DFT results

Compound	Space group	Theory	Cell volume per atom [Å³ per atom]
Nb5Al3	I4/mcm	r2SCAN	17.2